Relaxed structures from a DFT study of an ordered monolayer of the phosphonic acid C8H19O3P (R-PO(OH)2 → RPO3H* + ½ H2, R = octyl) on bare Rh(111)

They can include metastable forms, forms that only their symmetry keeps from distorting, and reference structures, such as a clean host or a free molecule. Many lattices were held, and may come from another functional. Learned potentials proposed many of the starting structures, and made any amorphous part.

A slab (16 C, 36 H, 6 O, 2 P and 28 Rh atoms), relaxed in rev-vdW-DF2 with the first 14 atoms held:
88
Lattice="-6.6964 -6.9591 0 4.0178 -2.3197 0 0 0 42" pbc="T T F"
Rh -2.678 -7.732 1
Rh -4.018 -5.413 1
Rh -1.339 -5.413 1
Rh -2.679 -3.093 1
Rh 0 -3.093 1
Rh 2.679 -3.093 1
Rh 1.339 -0.773 1
Rh -5.357 -6.186 3.187
Rh -2.678 -6.186 3.187
Rh 0 -6.186 3.187
Rh -1.339 -3.866 3.187
Rh 1.339 -3.866 3.187
Rh 0 -1.546 3.187
Rh 2.679 -1.546 3.187
Rh -4.019 -6.955 5.347
Rh -1.338 -6.954 5.347
Rh -2.676 -4.633 5.366
Rh 0 -4.644 5.399
Rh -1.342 -2.324 5.377
Rh 1.338 -2.322 5.358
Rh 0.004 -0.01 5.36
Rh -5.341 -7.694 7.542
Rh -2.673 -7.726 7.468
Rh -4.033 -5.425 7.532
Rh 0.004 -3.106 7.535
Rh 2.698 -3.087 7.514
Rh -1.346 -5.426 7.561
Rh -2.678 -3.09 7.582
O 2.663 -3.074 9.635
O -5.139 -7.691 9.667
O -2.585 -3.166 9.749
O -1.597 -5.56 9.753
O 0.137 -2.849 9.912
H -0.609 -2.149 9.937
H -0.782 -6.814 10.02
O -4.077 -5.224 10.009
P 1.571 -2.157 10.195
P -2.639 -4.581 10.307
H -2.725 -8.923 11.699
C 1.82 -2.159 11.972
C -2.506 -4.564 12.118
H -3.539 -7.436 12.184
H -0.351 -4.348 12.158
H 1.754 -3.216 12.285
C -3.517 -8.526 12.363
H -2.584 -5.622 12.426
H -3.407 -4.057 12.511
H -1.222 -2.857 12.499
H 0.991 -1.623 12.465
C -1.228 -3.945 12.697
H -5.052 -6.373 13.634
C -3.19 -8.833 13.822
H -0.543 -0.652 13.97
H -1.812 -7.208 14.189
C -1.09 -4.21 14.201
C -1.837 -8.309 14.294
H 1.063 -4.017 14.269
H -1.105 -5.303 14.372
H -3.987 -8.429 14.475
H -1.976 -3.812 14.734
H 0.202 -2.538 14.7
C 0.185 -3.638 14.826
H -3.41 -6.231 15.641
C -5.571 -6.373 15.744
H -5.608 -7.476 15.836
H -4.205 -4.765 16.215
C -4.235 -5.869 16.284
C 0.351 -3.984 16.306
H 2.507 -3.789 16.328
H -2.372 -8.317 16.387
H 0.334 -5.084 16.423
H 1.65 -2.336 16.845
H -0.52 -3.608 16.876
C 1.64 -3.441 16.923
C -3.98 -6.297 17.73
H -1.809 -6.092 17.656
H -4.002 -7.401 17.781
C -2.657 -5.78 18.288
H -2.651 -4.679 18.325
H -4.816 -5.951 18.367
C 1.835 -3.848 18.384
H -2.183 -2.632 18.45
H -0.014 -1.286 18.402
H 0.966 -3.511 18.978
H 3.117 -2.203 19.036
C -0.892 -0.985 18.997
H -2.471 -6.148 19.31
H -0.746 -1.352 20.025

A slab (16 C, 36 H, 6 O, 2 P and 28 Rh atoms), relaxed in rev-vdW-DF2 with the first 14 atoms held:
88
Lattice="-6.6964 -6.9591 0 4.0178 -2.3197 0 0 0 42" pbc="T T F"
Rh -2.678 -7.732 1
Rh -4.018 -5.413 1
Rh -1.339 -5.413 1
Rh -2.679 -3.093 1
Rh 0 -3.093 1
Rh 2.679 -3.093 1
Rh 1.339 -0.773 1
Rh -5.357 -6.186 3.187
Rh -2.678 -6.186 3.187
Rh 0 -6.186 3.187
Rh -1.339 -3.866 3.187
Rh 1.339 -3.866 3.187
Rh 0 -1.546 3.187
Rh 2.679 -1.546 3.187
Rh -4.021 -6.957 5.356
Rh -1.34 -6.959 5.35
Rh -2.673 -4.632 5.374
Rh -0.001 -4.638 5.362
Rh -1.343 -2.319 5.374
Rh 1.339 -2.321 5.36
Rh -0.003 -0.01 5.373
Rh -5.351 -7.728 7.55
Rh -2.671 -7.732 7.497
Rh -4.021 -5.425 7.522
Rh -1.341 -5.414 7.524
Rh -0.003 -3.09 7.488
Rh -2.666 -3.077 7.583
Rh 2.674 -3.108 7.573
O -5.232 -7.7 9.702
O -1.354 -5.584 9.661
O 2.541 -3.088 9.698
O -2.801 -3.013 9.745
H -2.878 -5.582 9.92
O -3.874 -5.319 9.878
H -6.05 -6.411 10.076
O -2.737 -7.995 10.196
P -0.015 -6.066 10.234
P 2.499 -1.7 10.308
C -0.209 -6.034 12.025
H -1.084 -4.043 11.97
C 2.141 -1.784 12.078
H -1.101 -6.66 12.214
H 1.127 -2.212 12.16
H -5.186 -6.683 12.27
H -3.369 -4.232 12.49
H 2.844 -2.505 12.536
C -0.4 -4.632 12.61
H 0.569 -4.105 12.587
H -3.49 -6.947 12.686
C -4.502 -7.383 12.784
C -0.931 -4.687 14.043
H -1.811 -2.706 14.044
H -1.891 -5.242 14.052
C -4.896 -7.476 14.26
H 0.816 -1.018 14.334
H -1.682 -7.795 14.4
H -0.241 -5.283 14.672
C -1.135 -3.314 14.679
H -0.169 -2.776 14.695
H -4.182 -8.129 14.801
H -4.014 -5.604 14.915
C -4.993 -6.12 14.958
H -2.65 -3.945 16.087
H 1.437 -3.732 16.127
C -1.691 -3.39 16.1
H -6.426 -6.764 16.433
C -5.457 -6.23 16.41
H -2.297 -6.567 16.525
H -1.009 -3.993 16.728
C -1.905 -2.026 16.755
H -0.941 -1.482 16.782
H -4.748 -6.862 16.98
C -1.603 -7.202 17.111
H -0.635 -6.666 17.113
H 0.579 -4.973 18.137
C 1.547 -4.44 18.172
H 0.721 -2.419 18.223
H -3.099 -7.841 18.525
C -2.122 -7.325 18.544
H -2.944 -5.309 18.68
C 1.361 -3.076 18.836
H -1.804 -2.747 18.792
H 2.331 -2.569 18.965
H -1.444 -7.977 19.125
C -2.273 -5.976 19.246
H -1.301 -5.464 19.34
H 0.898 -3.165 19.831
H -2.688 -6.089 20.26

A slab (16 C, 36 H, 6 O, 2 P and 28 Rh atoms), relaxed in rev-vdW-DF2 with the first 14 atoms held:
88
Lattice="-6.6964 -6.9591 0 4.0178 -2.3197 0 0 0 42" pbc="T T F"
Rh -2.678 -7.732 1
Rh -4.018 -5.413 1
Rh -1.339 -5.413 1
Rh -2.679 -3.093 1
Rh 0 -3.093 1
Rh 2.679 -3.093 1
Rh 1.339 -0.773 1
Rh -5.357 -6.186 3.187
Rh -2.678 -6.186 3.187
Rh 0 -6.186 3.187
Rh -1.339 -3.866 3.187
Rh 1.339 -3.866 3.187
Rh 0 -1.546 3.187
Rh 2.679 -1.546 3.187
Rh -2.68 -9.277 5.343
Rh -4.016 -6.954 5.348
Rh -1.335 -6.956 5.365
Rh -2.68 -4.644 5.395
Rh -0.008 -4.645 5.384
Rh -1.345 -2.323 5.358
Rh 1.34 -2.331 5.358
Rh -2.708 -7.742 7.516
Rh -4.021 -5.428 7.549
Rh -2.676 -3.096 7.534
Rh 0.015 -3.085 7.534
Rh 1.338 -0.779 7.465
Rh -1.343 -5.405 7.581
Rh 2.689 -3.07 7.552
O -2.723 -7.73 9.749
O -1.389 -5.571 9.728
O -4.187 -5.533 9.652
O -0.023 -3.094 9.683
O 2.969 -3.06 9.894
H -2.951 -8.705 9.971
H 0.753 -4.386 9.968
O -2.54 -2.801 9.963
P -1.331 -7.024 10.181
P -1.095 -2.208 10.318
C -1.317 -7.15 11.985
H 1.257 -2.174 12.008
H -3.185 -4.599 12.051
C -0.906 -2.405 12.099
H -5.422 -5.913 12.195
H -0.986 -3.494 12.268
H -2.227 -6.667 12.382
H -0.052 -5.501 12.613
C -4.062 -4.286 12.646
H -1.77 -1.941 12.606
H 0.402 -0.766 12.644
C 0.418 -1.87 12.661
H -3.908 -5.882 14.083
C -3.925 -4.775 14.089
H 0.658 -3.471 14.089
C 0.649 -2.363 14.09
H 2.804 -2.098 14.097
H -1.778 -4.537 14.215
H -0.808 -6.811 14.67
H -0.214 -2.078 14.721
C 1.935 -1.853 14.739
H -4.793 -7.707 14.798
C -2.674 -4.272 14.808
H -2.688 -3.165 14.854
H 2.17 -3.537 16.071
C 2.145 -2.431 16.139
H -6.42 -6.789 16.208
H -2.492 -5.946 16.156
C -2.527 -4.841 16.219
H -0.382 -4.571 16.359
C -3.287 -8.901 16.843
H -3.43 -4.599 16.812
H 1.265 -2.194 16.765
H -3.329 -7.801 16.95
C -1.285 -4.345 16.959
H -1.321 -3.242 17.042
H -0.352 -1.355 18.103
C 3.607 -2.577 18.22
H -4.956 -6.863 18.345
H -1.075 -6.055 18.255
C -1.131 -4.955 18.352
H 1.022 -4.646 18.532
H 2.71 -2.388 18.839
H -2.042 -4.748 18.943
C -5.865 -6.708 18.95
C 0.1 -4.445 19.101
H -1.929 -7.948 19.157
H 0.043 -3.355 19.262
H -5.721 -7.221 19.914
H 0.202 -4.921 20.088

A slab (16 C, 36 H, 6 O, 2 P and 28 Rh atoms), relaxed in rev-vdW-DF2 with the first 14 atoms held:
88
Lattice="-6.6964 -6.9591 0 4.0178 -2.3197 0 0 0 42" pbc="T T F"
Rh -2.678 -7.732 1
Rh -4.018 -5.413 1
Rh -1.339 -5.413 1
Rh -2.679 -3.093 1
Rh 0 -3.093 1
Rh 2.679 -3.093 1
Rh 1.339 -0.773 1
Rh -5.357 -6.186 3.187
Rh -2.678 -6.186 3.187
Rh 0 -6.186 3.187
Rh -1.339 -3.866 3.187
Rh 1.339 -3.866 3.187
Rh 0 -1.546 3.187
Rh 2.679 -1.546 3.187
Rh 0.002 -4.642 5.34
Rh -1.334 -2.317 5.327
Rh -2.676 -9.274 5.371
Rh -4.021 -6.957 5.384
Rh -1.33 -6.951 5.401
Rh -2.681 -4.648 5.36
Rh 1.35 -2.314 5.375
Rh -2.678 -7.739 7.506
Rh -2.679 -3.09 7.474
Rh -0.008 -3.113 7.481
Rh 2.656 -3.125 7.537
Rh -4.017 -5.425 7.598
Rh -1.324 -5.402 7.578
Rh 1.34 -0.785 7.583
O 2.673 -3.625 9.576
O -3.81 -5.618 9.691
O -1.298 -4.958 9.682
O 1.208 -0.882 9.707
H -4.041 -8.158 10.347
H 0.096 -5.447 10.354
P -2.658 -4.942 10.439
P -0.173 -0.73 10.382
O -3.141 -8.48 10.707
O -3.076 -3.458 10.817
H -1.881 -6.746 11.701
H 0.158 -2.662 11.652
C -0.043 -1.614 11.943
C -2.302 -5.77 11.997
H 1.855 -4.159 12.281
H -4.338 -6.39 12.398
H -1.491 -5.195 12.482
H 0.865 -1.248 12.457
C -1.271 -1.538 12.855
C -3.478 -5.972 12.955
H 2.589 -2.816 13.191
H -3.81 -5 13.363
H -2.783 -7.89 13.654
H -0.849 -3.474 13.707
C -3.093 -6.922 14.093
C -1.114 -2.46 14.065
H 0.8 -5.196 14.327
H -5.117 -7.511 14.591
H -2.198 -6.526 14.614
H -0.252 -2.128 14.677
C -2.357 -2.557 14.947
C -4.206 -7.157 15.113
H 1.399 -3.876 15.341
H -4.487 -6.195 15.585
H -1.902 -4.53 15.699
H 3.146 -2.17 15.718
C -2.17 -3.536 16.106
C -3.819 -8.166 16.195
H -0.244 -6.321 16.418
H -2.899 -7.819 16.705
H -1.299 -3.218 16.712
H 0.861 -1.79 16.726
C -3.388 -3.677 17.018
C 1.782 -1.441 17.235
H 0.362 -5.008 17.435
H -5.182 -7.438 17.712
H -2.889 -5.653 17.731
H 2.445 -3.41 17.835
C -3.157 -4.669 18.159
C 2.172 -2.451 18.315
H -1.234 -7.474 18.533
H -2.276 -4.344 18.744
H 3.088 -2.099 18.827
H 0.146 -3.053 18.862
C -4.359 -4.821 19.089
C 1.067 -2.685 19.345
H -0.594 -6.184 19.574
H -4.165 -5.56 19.883
H 0.811 -1.751 19.872
H 1.367 -3.427 20.102

A slab (8 C, 18 H, 3 O, 1 P and 16 Rh atoms), relaxed in rev-vdW-DF2 with the first 8 atoms held:
46
Lattice="-2.6785 -4.6394 0 4.0178 -2.3197 0 0 0 42" pbc="T T F"
Rh 1.339 -5.413 1
Rh 0 -3.093 1
Rh 2.679 -3.093 1
Rh 1.339 -0.773 1
Rh -1.339 -3.866 3.187
Rh 1.339 -3.866 3.187
Rh 0 -1.547 3.187
Rh 2.679 -1.547 3.187
Rh -2.675 -4.641 5.354
Rh 0.008 -4.639 5.368
Rh -1.333 -2.334 5.384
Rh 1.341 -2.325 5.351
Rh 2.693 -3.09 7.489
Rh 1.339 -0.783 7.505
Rh 1.345 -5.428 7.56
Rh 0.019 -3.074 7.562
O 1.195 -5.479 9.703
O 0.329 -3.034 9.652
H -1.876 -4.262 10.248
P 0.317 -4.389 10.361
O -1.163 -4.959 10.481
H -0.989 -1.781 11.482
H 2.298 -2.543 11.866
C 0.92 -4.199 12.047
C 2.328 -3.603 12.177
H 0.885 -5.213 12.486
H 0.18 -3.596 12.602
H 0.927 -1.275 13.205
C 2.818 -3.735 13.622
H -2.492 -4.393 13.695
H -1.201 -2.488 13.899
C 0.187 -0.839 13.904
H 2.084 -3.26 14.302
H 0.074 -5.477 15.033
C 0.62 -1.072 15.352
H -0.752 -3.998 15.532
H 0.657 -2.16 15.549
C -0.71 -5.089 15.713
H -0.157 -0.672 16.032
H 1.833 -4.973 16.845
C -0.295 -5.343 17.163
H 2.46 -1.793 17.332
C 1.026 -4.67 17.533
H 0.937 -3.573 17.475
H -1.096 -4.987 17.838
H 1.342 -4.925 18.557

A slab (8 C, 18 H, 3 O, 1 P and 16 Rh atoms), relaxed in rev-vdW-DF2 with the first 8 atoms held:
46
Lattice="-2.6785 -4.6394 0 4.0178 -2.3197 0 0 0 42" pbc="T T F"
Rh 1.339 -5.413 1
Rh 0 -3.093 1
Rh 2.679 -3.093 1
Rh 1.339 -0.773 1
Rh -1.339 -3.866 3.187
Rh 1.339 -3.866 3.187
Rh 0 -1.547 3.187
Rh 2.679 -1.547 3.187
Rh 1.339 -2.322 5.35
Rh -2.675 -4.639 5.353
Rh 0.008 -4.638 5.366
Rh -1.338 -2.329 5.383
Rh 2.694 -3.084 7.507
Rh 1.34 -0.775 7.489
Rh 1.336 -5.431 7.562
Rh 0.016 -3.079 7.554
O 1.071 -5.468 9.665
O 0.169 -3.034 9.693
H -0.745 -1.893 10.191
P 1.087 -4.096 10.338
O 2.562 -3.497 10.374
H -1.545 -4.551 11.558
C 0.561 -4.242 12.054
H 1.998 -1.369 12.06
C -0.792 -4.931 12.275
H 0.534 -3.204 12.435
H 1.362 -4.76 12.61
H 3.371 -2.992 13.356
C -1.272 -4.705 13.713
H -1.453 -3.623 13.864
H 0.373 -1.927 14.081
C 0.151 -0.843 14.107
H -0.456 -4.966 14.416
H 1.661 -3.595 15.24
H 0.688 -6.37 15.52
C 3.658 -2.797 15.503
C 2.486 -3.655 15.979
H -1.221 -2.398 16.001
H 0.473 -0.571 16.23
H -0.021 -4.151 17.121
H 1.618 -2.206 17.328
C 1.956 -3.258 17.358
C 0.815 -4.154 17.841
H 1.151 -5.198 17.952
H 2.786 -3.289 18.089
H 0.419 -3.822 18.814

A slab (8 C, 18 H, 3 O, 1 P and 16 Rh atoms), relaxed in rev-vdW-DF2 with the first 8 atoms held:
46
Lattice="-2.6785 -4.6394 0 4.0178 -2.3197 0 0 0 42" pbc="T T F"
Rh 1.339 -5.413 1
Rh 0 -3.093 1
Rh 2.679 -3.093 1
Rh 1.339 -0.773 1
Rh -1.339 -3.866 3.187
Rh 1.339 -3.866 3.187
Rh 0 -1.547 3.187
Rh 2.679 -1.547 3.187
Rh 0.003 -4.644 5.351
Rh -1.336 -2.32 5.367
Rh 1.346 -2.334 5.375
Rh 0 -0.002 5.362
Rh 1.335 -5.426 7.535
Rh 0.01 -3.101 7.523
Rh 1.347 -0.778 7.479
Rh 2.696 -3.071 7.575
O -0.181 -3.225 9.675
O 2.9 -3.128 9.738
O 1.363 -5.18 9.928
H 0.644 -4.438 9.947
P -1.207 -2.235 10.251
H -0.841 -4.476 11.904
C -1.008 -2.312 12.045
H 0.033 -1.998 12.244
H 2.35 -3.88 12.515
H 1.657 -6.234 12.597
C -1.272 -3.725 12.593
H 2.081 -1.459 13.752
C -0.687 -3.953 13.988
H 0.405 -3.771 13.958
C -0.949 -5.367 14.509
H 0.638 -0.888 14.603
H -1.098 -3.21 14.699
H 2.482 -3.177 15.596
H 0.82 -5.514 15.746
C -0.272 -5.669 15.846
C 2.139 -2.445 16.355
H 1.048 -2.601 16.453
H -0.612 -4.936 16.604
H -1.132 -2.6 17.45
H -0.111 -0.274 17.593
C 2.816 -2.752 17.692
C 2.544 -4.173 18.187
H 1.466 -4.338 18.347
H 2.471 -2.023 18.449
H -0.957 -2.06 19.137

A slab (8 C, 18 H, 3 O, 1 P and 16 Rh atoms), relaxed in rev-vdW-DF2 with the first 8 atoms held:
46
Lattice="2.6785 4.6394 0 -5.3571 0 0 0 0 42" pbc="T T F"
Rh -2.679 1.546 1
Rh 0 1.546 1
Rh -1.339 3.866 1
Rh 1.339 3.866 1
Rh -4.018 0.773 3.187
Rh -1.339 0.773 3.187
Rh -2.679 3.093 3.187
Rh 0 3.093 3.187
Rh -1.333 2.311 5.376
Rh 1.335 2.323 5.367
Rh -0.013 4.633 5.363
Rh 2.677 4.639 5.369
Rh -2.68 1.544 7.488
Rh -1.338 3.85 7.547
Rh 1.324 3.878 7.525
Rh 0.008 1.553 7.591
O -1.497 3.686 9.64
O 0.204 1.458 9.821
O 1.33 4.115 9.977
H 1.089 3.154 10.111
P -2.509 4.636 10.269
H -2.2 2.339 11.849
C -2.256 4.5 12.053
H -3.868 0.108 12.204
H -0.172 0.63 12.574
C -2.557 3.088 12.582
H 1.704 2.952 12.663
H -2.089 0.663 13.769
H -0.798 2.877 13.813
C -1.898 2.814 13.936
C -2.267 1.453 14.525
H -3.355 1.426 14.735
H -2.166 3.613 14.655
H -0.406 1.12 15.572
H 0.949 3.604 15.637
C -1.491 1.111 15.797
C 0.808 4.397 16.397
H -1.646 1.905 16.551
H -0.274 4.392 16.637
H -2.673 4.043 17.41
H -4.004 1.877 17.504
C 1.604 4.04 17.653
C 1.211 2.685 18.241
H -1.215 0.192 18.412
H 0.149 2.675 18.536
H -3.549 2.437 19.132

A slab (8 C, 18 H, 3 O, 1 P and 20 Rh atoms), relaxed in rev-vdW-DF2 with the first 10 atoms held:
50
Lattice="-5.3571 -4.6394 0 4.0178 -2.3197 0 0 0 42" pbc="T T F"
Rh -1.339 -5.413 1
Rh -2.679 -3.093 1
Rh 0 -3.093 1
Rh 2.679 -3.093 1
Rh 1.339 -0.773 1
Rh -4.018 -3.866 3.187
Rh -1.339 -3.866 3.187
Rh 1.339 -3.866 3.187
Rh 0 -1.547 3.187
Rh 2.679 -1.547 3.187
Rh -1.343 -2.321 5.339
Rh -2.68 -4.654 5.392
Rh -5.353 -4.636 5.37
Rh -0.005 -4.645 5.352
Rh 1.342 -2.314 5.358
Rh -2.66 -3.07 7.505
Rh 0.004 -3.088 7.503
Rh 2.669 -3.112 7.513
Rh -1.327 -5.385 7.572
Rh 1.342 -0.786 7.58
O -1.028 -5.343 9.657
O 1.198 -0.824 9.717
H 2.153 -1.935 10.28
P -5.033 -4.374 10.382
O 2.863 -2.629 10.526
H -2.31 -3.905 11.383
H 0.866 -4.697 11.631
C -4.377 -4.123 12.039
C -3.026 -3.391 12.051
H -4.293 -5.123 12.503
H -1.117 -5.884 12.621
H -0.386 -3.023 12.91
H -1.276 -1.524 13.197
C -2.461 -3.311 13.47
C -1.137 -2.555 13.577
H -2.329 -4.337 13.87
H -3.208 -2.829 14.134
H 1.472 -2.169 14.503
H 0.55 -0.696 14.839
C -0.605 -2.517 15.012
C 0.701 -1.74 15.175
H -0.461 -3.553 15.376
H -1.375 -2.072 15.672
H -2.041 -5.969 16.105
H -2.987 -4.514 16.49
C 1.23 -1.731 16.61
C -2.833 -5.571 16.763
H 1.391 -2.773 16.944
H 0.455 -1.314 17.279
H -2.454 -5.599 17.796

A slab (8 C, 18 H, 3 O, 1 P and 20 Rh atoms), relaxed in rev-vdW-DF2 with the first 10 atoms held:
50
Lattice="-5.3571 -4.6394 0 4.0178 -2.3197 0 0 0 42" pbc="T T F"
Rh -1.339 -5.413 1
Rh -2.679 -3.093 1
Rh 0 -3.093 1
Rh 2.679 -3.093 1
Rh 1.339 -0.773 1
Rh -4.018 -3.866 3.187
Rh -1.339 -3.866 3.187
Rh 1.339 -3.866 3.187
Rh 0 -1.547 3.187
Rh 2.679 -1.547 3.187
Rh -0.003 -4.634 5.339
Rh -2.684 -4.644 5.354
Rh -1.341 -2.312 5.355
Rh 1.346 -2.311 5.39
Rh -0.004 -0.005 5.371
Rh -1.333 -5.392 7.503
Rh -2.681 -3.095 7.503
Rh -0.01 -3.119 7.514
Rh -4.009 -5.397 7.572
Rh 2.668 -3.111 7.58
O -4.102 -5.114 9.654
O 2.715 -3.243 9.72
H 1.273 -2.968 10.291
P 0.077 -1.131 10.386
O 0.321 -2.696 10.545
H -2.249 -5.497 11.389
H -0.502 -5.436 11.602
C -1.428 -5.847 12.042
C -0.027 -0.423 12.037
H -0.924 -0.858 12.513
H 0.845 -0.785 12.612
H -2.456 -3.392 12.916
H -0.708 -3.379 13.166
C -1.62 -5.316 13.464
C -1.653 -3.791 13.568
H -2.556 -5.732 13.886
H -0.806 -5.704 14.11
H 1.39 -3.667 14.5
H -0.887 -1.393 14.822
C -1.866 -3.312 15.006
C -1.86 -1.793 15.166
H -2.824 -3.716 15.388
H -1.079 -3.747 15.653
H 1.188 -1.653 16.092
H 2.924 -1.722 16.47
C 1.908 -3.649 16.602
C 1.937 -2.128 16.749
H 0.933 -4.041 16.947
H -1.349 -1.781 17.265
H 1.725 -1.811 17.782

A slab (8 C, 18 H, 3 O, 1 P and 20 Rh atoms), relaxed in rev-vdW-DF2 with the first 10 atoms held:
50
Lattice="-5.3571 -4.6394 0 4.0178 -2.3197 0 0 0 42" pbc="T T F"
Rh -1.339 -5.413 1
Rh -2.679 -3.093 1
Rh 0 -3.093 1
Rh 2.679 -3.093 1
Rh 1.339 -0.773 1
Rh -4.018 -3.866 3.187
Rh -1.339 -3.866 3.187
Rh 1.339 -3.866 3.187
Rh 0 -1.547 3.187
Rh 2.679 -1.547 3.187
Rh -0.006 -4.644 5.349
Rh -1.343 -2.316 5.344
Rh -2.678 -4.655 5.386
Rh -5.354 -4.638 5.371
Rh 1.343 -2.317 5.359
Rh -2.665 -3.077 7.499
Rh -0.001 -3.099 7.494
Rh 2.666 -3.117 7.54
Rh -1.324 -5.382 7.585
Rh 1.345 -0.781 7.55
O -1.112 -5.418 9.733
O 1.173 -0.877 9.689
H 2.009 -2.111 10.04
O 2.726 -2.845 10.069
P -5.19 -4.517 10.29
H -2.782 -4.187 11.741
C -4.919 -4.536 12.065
H 0.374 -4.217 12.108
H 0.288 -0.954 12.349
H -1.717 -6.286 12.542
C -3.541 -4.028 12.529
C 0.489 -4.886 12.982
H -1.379 -2.315 13.099
H -3.229 -4.649 13.388
H -0.389 -4.706 13.632
H 1.636 -2.388 13.612
C -2.259 -2.223 13.763
C 1.726 -3.157 14.406
H -2.117 -2.979 14.561
H -0.159 -0.536 14.657
H 0.808 -3.068 15.019
H -2.794 -5.359 15.288
C 2.945 -2.847 15.279
C -2.513 -6.147 16.011
H -0.393 -5.635 15.995
H -0.936 -1.339 16.02
C -1.22 -5.739 16.717
H 2.014 -1.551 16.739
H -1.333 -4.776 17.24
H -0.915 -6.492 17.463

A slab (8 C, 18 H, 3 O, 1 P and 20 Rh atoms), relaxed in rev-vdW-DF2 with the first 10 atoms held:
50
Lattice="-5.3571 -4.6394 0 4.0178 -2.3197 0 0 0 42" pbc="T T F"
Rh -1.339 -5.413 1
Rh -2.679 -3.093 1
Rh 0 -3.093 1
Rh 2.679 -3.093 1
Rh 1.339 -0.773 1
Rh -4.018 -3.866 3.187
Rh -1.339 -3.866 3.187
Rh 1.339 -3.866 3.187
Rh 0 -1.547 3.187
Rh 2.679 -1.547 3.187
Rh -1.343 -2.321 5.34
Rh -2.68 -4.654 5.391
Rh -5.353 -4.638 5.371
Rh -0.006 -4.646 5.352
Rh 1.343 -2.316 5.358
Rh -2.659 -3.072 7.505
Rh 0.004 -3.089 7.502
Rh 2.67 -3.113 7.519
Rh -1.325 -5.385 7.572
Rh 1.344 -0.786 7.578
O -1.056 -5.365 9.662
O 1.215 -0.828 9.724
H 2.126 -1.991 10.23
P -5.067 -4.408 10.362
O 2.838 -2.704 10.413
H 0.629 -4.684 11.583
H -2.396 -3.814 11.719
C -4.529 -4.139 12.062
C -3.255 -3.287 12.175
H -4.414 -5.127 12.546
H -1.349 -5.953 12.576
H 2.02 -3.377 13.127
H -0.869 -2.367 13.487
C -2.967 -2.918 13.632
C -1.827 -1.913 13.808
H 0.131 -4.803 14.071
H -2.758 -3.833 14.223
H -2.215 -6.437 14.741
C 2.304 -3.724 15.248
H 0.336 -0.697 15.162
C 3.353 -2.63 15.441
H 1.317 -3.332 15.565
H -1.493 -2.251 15.927
H -1.123 -4.766 16.359
H -3.921 -3.653 16.82
C 3.401 -2.078 16.866
C -0.92 -5.608 17.042
H 2.398 -1.698 17.137
H -0.404 -0.584 17.571
H -0.918 -5.212 18.07
